Ta2PdSe6 (No. 12), P_{Se} (site 2 of 3), 1/18 substitution
functional: PET-OMat-S (machine-learned potential)
remark: doubtful: it includes the strain energy of another functional's geometry
ΔE_sub: 1.25 eV

Ru4Ir4Ni (No. 139), (100) slab, film 8.0 angstroms in thickness
functional: HSE06
mean density of states in a window of roughly ±0.2 eV centred on E_F: 0.831 states/eV per atom

RuCo6 (No. 148)
functional: PBEsol
bulk modulus: 221 GPa

La2CuSbS5 (No. 46), P_{Sb}, 1/4 substitution
functional: r²SCAN
ΔE_sub: 0.37 eV

Pd3AsSe (No. 12), (100) slab, film 15.3 angstroms in thickness
functional: PET-OMAD-S (machine-learned potential)
surface energy per unit area: 0.54 J/m²

CsGeSbBr6 (No. 149), (11-20) slab, film 7.2 angstroms in thickness
functional: PBEsol
surface energy per unit area: 0.08 J/m²

CsLiZrF6 (P312), (11-20) surface, 8.2 Å film
functional: LDA
calculated E_g: 4.29 eV

Ca2RuNiGe2 (No. 115), Co_{Ru}, 1/4 substitution
functional: r²SCAN
unit-cell edge length a: 4.138 Å
c-axis lattice parameter: 6.828 Å
average bond length at the dopant site (4 nearest neighbors): 2.407 Å
change in cell volume per atom: -0.398 %

Zr3Pt4Si4 (No. 12), Ga_{Si} (next to 6 Pt and 3 Zr), 1/12 substitution
functional: PET-MAD-S 1.6 (machine-learned potential)
ΔE_sub: 0.08 eV

HfTi5Zr2O2 (No. 139)
functional: MACE-MPA-0 (machine-learned potential)
Hill shear modulus: 45.53 GPa
VRH-averaged elastic modulus E: 121.8 GPa
frequency of the highest optical mode at Γ in the computed cell: 412.4 cm^-1
energy relative to the composition-weighted average of Hf3ZrO and Ti3ZrO in their Pm-3m forms: 10.78 meV/atom
Poisson's ratio from the Hill-averaged bulk and shear moduli: 0.338
polycrystalline longitudinal sound velocity: 5.288 km/s

RbK5P2 (P3m1), (11-20) surface, 8.5 Å film
functional: r²SCAN
valence band maximum below the vacuum level: 2.09 eV

Zr3Pd2Zn7 (No. 12), Y_{Zr} (15-fold site), 1/9 substitution
functional: PET-OMAD-S (machine-learned potential)
ΔE_sub: 0.01 eV

Sb2SeTe2 (No. 10)
functional: r2SCAN+D3(BJ)
CBM effective mass: 0.21 m_e

Ti3C2As (No. 194), neutral V_{C}, supercell size: 48 atoms, reference: pure elements
functional: PBEsol
formation energy: 2.14 eV

NbGaF6, (001) slab, thickness t ≈ 13 Å (ordered-cell indices)
functional: r²SCAN
electron affinity: 4.45 eV

AgBS2, (001) slab, ~9 Å thick, indexed on the ordered crystal's axes, outermost S replaced by Te
functional: PBEsol
electron affinity: 4.13 eV

Ga3BN2As2 (No. 8), neutral V_{Ga} (site 3 of 3), 32 atoms/cell
functional: OFR2
mean density of states in a window of roughly ±0.4 eV centred on E_F: 0.125 states/eV per atom

Sr2Pt4PdGa3 (No. 115)
functional: LDA
mean density of states in a window of roughly ±0.4 eV centred on E_F: 0.443 states/eV per atom

TaSSe (No. 160)
functional: rev-vdW-DF2
mean density of states in a window of roughly ±0.2 eV centred on E_F: 0.781 states/eV per atom
average Fermi velocity: 2.646 10⁵ m/s

In2GaPSb2 (No. 119), (100) slab, film 6.6 angstroms in thickness
functional: r²SCAN
mean NN distance: 2.624 Å
extent of the slab's atomic coordinates along the surface normal: 5.091 Å
separation of the closest pair of atoms: 2.551 Å

NiCu3 (No. 59), (001) slab, film 12.9 angstroms in thickness
functional: r2SCAN+rVV10
surface energy per unit area: 2.05 J/m²

Co2Pt2Ni5 (No. 12)
functional: EAM (force field)
bulk modulus: 198 GPa

Y2Pt2Bi (No. 127), neutral Y_{Pt}, 30 atoms/cell
functional: r²SCAN
average outward displacement of the defect's nearest neighbors: 0.205 Å
maximum host-atom displacement: 0.526 Å

Sr5N2S2 (No. 12), (110) slab, film 13.4 angstroms in thickness
functional: r²SCAN
electron affinity: 2.16 eV